## Sc₂Te₃ (R3̄c)
r2SCAN results
remark: without LO-TO splitting
highest phonon wavenumber at q = 0 (without LO–TO splitting): 262 cm^-1

## CuPt-type InAlP₂, under uniaxial strain of -1% in the [0001] direction
r2SCAN results
a-axis lattice constant: 4.026 Å
c-axis length: 19.53 Å
D_calc: 3.702 g/cm³
mean nearest-neighbour distance: 2.404 Å
distance from indium to the closest atom in its first coordination shell: 2.503 Å
maximum first-shell In–neighbour separation r_max: 2.546 Å

## FrAtBrCl (R3m)
PBEsol results
cell volume per atom: 38.6 Å³/atom

## BaSr (Fd3̄m)
r2SCAN results
remark: doubtful: two programs disagree under PBEsol
resistivity ρ at 300 K: 68.3 uOhm cm

## ZnNi₄AlP (P4/mmm)
SevenNet-0 (machine-learned potential) results
G_Hill: 40.62 GPa
E_VRH: 112.5 GPa
elastic tensor component C11: 203.6 GPa
elastic tensor component C12: 146.9 GPa
elastic tensor component C13: 134.7 GPa
elastic tensor component C33: 228.7 GPa

## Ba2CaSe3 (P-3m1)
N12 results
elastic tensor component C13: 28.73 GPa
elastic tensor component C33: 67.97 GPa
elastic tensor component C44: 30.45 GPa
polycrystalline Poisson's ratio ν (Hill average): 0.257
longitudinal wave velocity of the polycrystalline aggregate: 3.892 km/s
transverse acoustic velocity vT in polycrystalline form: 2.227 km/s

## CsKPdH₂ (I4mm)
PBEsol results
remark: without LO-TO splitting
highest phonon wavenumber at q = 0 (without LO–TO splitting): 1711 cm^-1

## ScTiPtGa (P4mm)
LDA results
cell volume per atom: 15.8 Å³/atom